TASK gives the scandium chromium silicide ScCr<sub>2</sub>Si<sub>2</sub> [I4/mmm, #139] (same cell size and shape as SmCr<sub>2</sub>Si<sub>2</sub>) an electronic density of states near the Fermi level (within about 0.2 eV) of 0.405 states/eV per atom and a maximum local spin moment of 3.356 μB. LAK gives ordered NiGe<sub>0.5</sub>Si<sub>0.5</sub> [Pmc2<sub>1</sub>, #26] (remark: doubtful) an electronic density of states near the Fermi level (within about 0.2 eV) of 0.248 states/eV per atom. hybrid DFT (HSE06) gives manganese cobalt niobium silicide (MnCoNbSi₂) [I-4m2, tetragonal] (remark: not the ground state) an electronic density of states near the Fermi level (within about 0.2 eV) of 0.253 states/eV per atom, a spin polarization near the Fermi level of -36.37 % and a maximum local spin moment of 3.346 μB. DFT (r2SCAN) gives SrCaMg<sub>2</sub>Ag<sub>4</sub> intermetallic [Pmm2, #25] ((010)-plane biaxial strain: +2.4%) an electronic density of states near the Fermi level (within about 0.2 eV) of 0.440 states/eV per atom, an E<sub>strained</sub> − E<sub>unstrained</sub> of 5.490 meV per atom and an average in-plane stress (tensile positive) of 1.572 GPa. LAK predicts that InZr<sub>2</sub>N MAX phase (sheared by +6.75% between the [0001] and [1-100] axes) has an electronic density of states near the Fermi level (within about 0.2 eV) of 0.406 states/eV per atom. DFT-PBEsol predicts that CoNi2Sn3 [P-3m1] (on the lattice of CoNi2Al3) has an electronic density of states near the Fermi level (within about 0.2 eV) of 0.260 states/eV per atom, a G<sub>Hill</sub> of 100.8 GPa, a polycrystalline Young's modulus (Hill) of 281.2 GPa, an elastic constant C<sub>11</sub> of 600.2 GPa, an elastic constant C<sub>12</sub> of 384.1 GPa and an elastic constant C<sub>13</sub> of 357.9 GPa. SCAN gives Mo<sub>3</sub>Cr<sub>2</sub> intermetallic [P4/mmm, #123] an electronic density of states near the Fermi level (within about 0.2 eV) of 0.517 states/eV per atom. SOGGA gives Ca3NiN2O [P4/mmm] (remark: not the ground state) an electronic density of states near the Fermi level (within about 0.2 eV) of 0.280 states/eV per atom, a spin polarization near the Fermi level of -27.57 % and a maximum local spin moment of 0.893 μB. DFT (r2SCAN) predicts that Au2CdGeSe2Te2 [Fmm2] has an electronic density of states near the Fermi level (within about 0.2 eV) of 0.069 states/eV per atom. DFT-PBEsol predicts that MgZr4N5 [Immm] has an electronic density of states near the Fermi level (within about 0.2 eV) of 0.240 states/eV per atom, a G<sub>Hill</sub> of 167.0 GPa, a polycrystalline Young's modulus (Hill) of 407.6 GPa, a Voigt-Reuss-Hill Poisson ratio ν<sub>VRH</sub> of 0.220, a longitudinal sound speed in the polycrystalline material of 8.400 km s⁻¹ and a transverse wave speed c<sub>T</sub> in a polycrystalline solid of 5.030 km s⁻¹. DFT-PBEsol predicts that NbSe [P63/mmc] has an electronic density of states near the Fermi level (within about 0.2 eV) of 0.746 states/eV per atom, an average electron speed at the Fermi level of 4.943 10⁵ m/s, a G<sub>Hill</sub> of 84.89 GPa, a polycrystalline Young's modulus (Hill) of 217.6 GPa, an elastic constant C<sub>11</sub> of 219.5 GPa and an elastic constant C<sub>12</sub> of 114.7 GPa. hybrid DFT (HSE06) gives the molybdenum gallium carbide Mo<sub>2</sub>GaC [P-6m2, #187] (sheared by +2.25% between the [1-100] and [11-20] axes) (remark: doubtful: the average over energy may be far from the value at the Fermi level itself, and can even change the other way) an electronic density of states near the Fermi level (within about 0.2 eV) of 0.410 states/eV per atom. DFT (LDA) predicts that the vanadium manganese gallium carbide VMnGaC [P-3m1, #164] has an electronic density of states near the Fermi level (within about 0.2 eV) of 0.711 states/eV per atom, a spin polarization near the Fermi level of 11.17 % and a maximum local spin moment of 1.728 μB. r²SCAN+SOC gives PbSnCdSe3 [I4mm] (on the lattice of PbSnZnSe3) an electronic density of states near the Fermi level (within about 0.2 eV) of 0.053 states/eV per atom. OFR2 predicts that V<sub>2</sub>Mo<sub>5</sub> intermetallic [C2/m, #12] has an electronic density of states near the Fermi level (within about 0.2 eV) of 0.552 states/eV per atom. rev-vdW-DF2 predicts that Pd<sub>3</sub>In<sub>2</sub>Sn<sub>3</sub> intermetallic [R-3m, #166] has an electronic density of states near the Fermi level (within about 0.2 eV) of 0.358 states/eV per atom. WC gives Al<sub>4</sub>Sb<sub>3</sub>Se [Cmmm, #65] (same cell size and shape as Sc<sub>4</sub>Sb<sub>3</sub>Se) an electronic density of states near the Fermi level (within about 0.2 eV) of 0.471 states/eV per atom. vdW-DF2 gives MnN<sub>2</sub>Se<sub>2</sub> [P-3m1, #164] an electronic density of states near the Fermi level (within about 0.2 eV) of 0.256 states/eV per atom, a spin polarization near the Fermi level of -49.44 % and a maximum local spin moment of 2.815 μB. DFT-PBEsol gives the zirconium vanadium nitride Zr<sub>2</sub>VN<sub>3</sub> [Immm, #71] (uniaxial strain ε = -0.5% along [100]) an electronic density of states near the Fermi level (within about 0.2 eV) of 0.493 states/eV per atom, a spin polarization near the Fermi level of 22.78 %, a maximum local spin moment of 1.099 μB, an E<sub>strained</sub> − E<sub>unstrained</sub> of 0.311 meV per atom and a longitudinal stress in uniaxial tension (+) or compression (−) of -1.807 GPa. OFR2 predicts that MgRh<sub>6</sub>Pt intermetallic [C2/m, #12] (remark: doubtful: the average over energy may be far from the value at the Fermi level itself, and can even change the other way) has an electronic density of states near the Fermi level (within about 0.2 eV) of 1.165 states/eV per atom. DFT-PBEsol gives Pt<sub>2</sub>Co<sub>5</sub>Ni<sub>3</sub> intermetallic [P3m1, #156] (under an applied pressure of 20 GPa) an electronic density of states near the Fermi level (within about 0.2 eV) of 0.994 states/eV per atom, a spin polarization near the Fermi level of -65.92 % and a maximum local spin moment of 1.754 μB. DFT-PBEsol predicts that Zr<sub>3</sub>W<sub>2</sub> intermetallic [I4/mmm, #139] has an electronic density of states near the Fermi level (within about 0.2 eV) of 1.487 states/eV per atom. BLYP predicts that Pt2Al3 [P-3m1] (-1% uniaxial strain along [11-20]) has an electronic density of states near the Fermi level (within about 0.2 eV) of 0.173 states/eV per atom. WC gives the tantalum tungsten boride Ta<sub>2</sub>WB<sub>6</sub> [R-3m, #166] (uniaxial strain ε = +2% along [11-20]) an electronic density of states near the Fermi level (within about 0.2 eV) of 0.384 states/eV per atom. DFT (r2SCAN) predicts that Ta<sub>5</sub>Cr<sub>2</sub> intermetallic [C2/m, #12] (same cell size and shape as Ta<sub>5</sub>Mo<sub>2</sub>) has an electronic density of states near the Fermi level (within about 0.2 eV) of 0.976 states/eV per atom, a G<sub>Hill</sub> of 54.81 GPa, a polycrystalline Young's modulus (Hill) of 148.2 GPa, a Voigt-Reuss-Hill Poisson ratio ν<sub>VRH</sub> of 0.352, a longitudinal sound speed in the polycrystalline material of 4.158 km s⁻¹ and a transverse wave speed c<sub>T</sub> in a polycrystalline solid of 1.989 km s⁻¹. PBEsol+D3(BJ) gives Ag2In2GaSn3 [C222] (+1% biaxial strain in the (100) plane) (remark: doubtful) an electronic density of states near the Fermi level (within about 0.2 eV) of 0.344 states/eV per atom. MS0 gives Li<sub>2</sub>PbSn intermetallic [F-43m, #216] an electronic density of states near the Fermi level (within about 0.2 eV) of 0.352 states/eV per atom and an average electron speed at the Fermi level of 6.665 10⁵ m/s. DFT-PBEsol gives NiAs-type AlP ((11-20)-plane biaxial strain: -0.75%) an electronic density of states near the Fermi level (within about 0.2 eV) of 0.169 states/eV per atom, an average electron speed at the Fermi level of 5.930 10⁵ m/s, an E<sub>strained</sub> − E<sub>unstrained</sub> of 1.222 meV per atom and an average in-plane stress (tensile positive) of -1.519 GPa. WC gives the gold lithium antimonide Au<sub>2</sub>LiSb [P4/mmm, #123] an electronic density of states near the Fermi level (within about 0.2 eV) of 0.377 states/eV per atom and an average electron speed at the Fermi level of 7.212 10⁵ m/s. vdW-DF3-opt1 gives Ta3VAu2 [P1] an electronic density of states near the Fermi level (within about 0.2 eV) of 0.727 states/eV per atom. DFT (r2SCAN) predicts that TiAu5As [P4/mmm] has an electronic density of states near the Fermi level (within about 0.2 eV) of 0.533 states/eV per atom, a spin polarization near the Fermi level of 2.58 % and a maximum local spin moment of 0.811 μB. DFT (r2SCAN) gives Co2Pd2Ni3 [Cm] an electronic density of states near the Fermi level (within about 0.2 eV) of 0.886 states/eV per atom, a spin polarization near the Fermi level of -72.30 % and a maximum local spin moment of 2.073 μB.